Calculated properties

Q: What does r2SCAN give for a (010) slab of orthorhombic CoNiPt in No. 63?
A: The work function is 5.07 eV.

Task: estimate the r2SCAN+U with independent particles and r2SCAN+U's gap, at long wavelengths result for 3R-cuprous ferrite.
Answer: long-wave birefringence by independent particles 0.132 and long-wave refractive index by independent particles 2.83

Task: estimate the r2SCAN result for triclinic magnesium molybdate in No. 2.
Answer: electronic permittivity 2.55, lowest optical vibration at Γ 69 cm⁻¹ and highest vibration at Γ, with the longitudinal shift 1002 cm⁻¹

Task: estimate the r2SCAN+rVV10 result for orthorhombic PtInTe in No. 61.
Answer: shear modulus 51 GPa and Young's modulus 132 GPa

Q: What does r2SCAN+rVV10, with independent particles give for rhombohedral Ir4Bi3Sb2S3 in No. 146?
A: The film's extinction coefficient k at 248 nm is 2.64 and the film's refractive index n at 248 nm is 2.49.

Q: What does r2SCAN give for orthorhombic Ti3B3N in No. 63?
A: The shear modulus is 193 GPa and the Young's modulus is 461 GPa.

Task: estimate the r2SCAN+U result for Mg3WO6 in R3.
Answer: volume 10.5 Å³/atom

Q: What does r2SCAN+U give for tetragonal AlCrMoO6 in No. 102 (temperature: 300) (remark: without scattering by spins)?
A: The lattice thermal conductivity in its best direction at 300 K by the Boltzmann equation in r2SCAN+U is 16.81 W/(m K), the mean lattice thermal conductivity with one isotope of each element at 300 K by the Boltzmann equation in r2SCAN+U is 17.10 W/(m K), the lattice thermal conductivity along a at 300 K by the Boltzmann equation in r2SCAN+U is 16.60 W/(m K), the lattice thermal conductivity along b at 300 K by the Boltzmann equation in r2SCAN+U is 16.60 W/(m K) and the lattice thermal conductivity along c at 300 K by the Boltzmann equation in r2SCAN+U is 16.81 W/(m K).

Q: What does r2SCAN+U give for monoclinic Cu2Pd3O8 in No. 12?
A: The largest atomic moment is 0.61 μB, the magnetisation is 0.00 T and the lead of parallel spins over the best other order is -5 meV per magnetic atom.

Task: estimate the HSE06 result for tetragonal ordered CdSe0.25S0.75 in No. 115.
Answer: calculated least direct gap 1.91 eV

Q: What does r2SCAN+rVV10 give for a (170) slab of orthorhombic Cu2Be13Te14 in No. 17?
A: The surface energy is 0.55 J/m2.

Task: estimate the TASK result for rhombohedral Na2InIrS4 in No. 166.
Answer: calculated excess of the least direct gap over the band gap in TASK 0.08 eV

Q: What does r2SCAN give for the (01-13) surface of Hg2In4Pb3 in P-3m1?
A: The work function is 3.87 eV.

Q: What does r2SCAN give for orthorhombic CdAu2SnS4 in No. 51?
A: The formation energy is -0.39 eV/atom.

Task: estimate the Boltzmann equation in the hybrid HSE06 result for orthorhombic Cu3PdO4 in No. 65 (temperature: 300).
Answer: mean width of the phonons, as a share of their frequency, in HSE06 at 300 K 0.6 % and share of the lattice thermal conductivity that is tunnelling between modes at 300 K by the Boltzmann equation in HSE06 0.36 %

Q: What does r2SCAN give for orthorhombic LaMgAlS4 in No. 74?
A: The reflectance at 58.4 nm by TDDFT is 6 %, the reflectance at 30.4 nm by TDDFT is 0.34 %, the depth of absorption at 58.4 nm by TDDFT is 16.5 nm and the depth of absorption at 30.4 nm by TDDFT is 133.1 nm.

Task: estimate the r2SCAN+D4 result for orthorhombic Ac2HPO2 in No. 63.
Answer: density 7.48 g/cm³ and energy above competing phases -7 meV/atom

Task: estimate the r2SCAN result for monoclinic ordered CsHg0.75Zn0.25In0.5Al0.5Te3 in No. 5.
Answer: net magnetic moment 0.00 μB/atom

Q: What does r2SCAN give for cubic Lu4GeAs3 in No. 221?
A: The bulk modulus is 83 GPa.

Q: What does r2SCAN+rVV10 give for a (112) slab of tetragonal Sr3ON4 in No. 139?
A: The surface energy is 0.78 J/m2.

Task: estimate the r2SCAN, Reuss's bound at 300 K result for NiAl3 in Pnma.
Answer: Reuss bulk modulus at 300 K by r2SCAN 119.1 GPa

Q: What does r2SCAN give for a (11-23) slab of rhombohedral Sc3Ru4Sn in No. 146?
A: The surface energy is 1.59 J/m2.

Task: estimate the r2SCAN+rVV10 result for a (11-1) slab of monoclinic AgSi2P3 in No. 9 (remark: may be polar).
Answer: surface energy 0.90 J/m2

Q: What does r2SCAN give for hexagonal Ti3MoN4 in No. 194?
A: The density is 6.39 g/cm³, the cohesive energy is 6.35 eV/atom and the states at Fermi level is 0.499 per eV per atom.

When Cu2O (Pn-3m) is measured, the band gap is 2.17 eV (0 K).
Task: estimate the r2SCAN+U result for cubic cuprous oxide in No. 224.
Answer: calculated least direct gap 0.96 eV

Task: estimate the HSE06 result for monoclinic aluminum orthoborate in No. 15.
Answer: calculated least direct gap 8.83 eV

In the lab, Pd3Te2 (Rh3Te2 type, Cmcm) shows a density of 9.87 g/cm³ (X-ray density, X-ray diffraction).
Task: estimate the r2SCAN result for rhombohedral Pd3Te2 in No. 155 (spin polarization neglected).
Answer: density 8.87 g/cm³, cohesive energy 3.76 eV/atom and states at Fermi level 0.337 per eV per atom

Q: What does r2SCAN give for monoclinic ordered Ba0.5Sr0.5YAlTiO6 in No. 8?
A: The formation energy is -3.47 eV/atom.

Task: estimate the r2SCAN result for Sc3N2Se in P63/mmc.
Answer: calculated band gap 0.00 eV

Q: What does r2SCAN give for trigonal Ba4Nb2O9 in No. 150?
A: The formation energy is -3.17 eV/atom.

Task: estimate the r2SCAN, of the electrons alone, at long wavelengths result for trigonal CsLi2Tl2ScF8 in No. 164.
Answer: birefringence 0.013 and refractive index 1.620

Task: estimate the HSE06 result for trigonal DyYO2S in No. 156 (remark: 4f levels left out).
Answer: calculated band gap 4.12 eV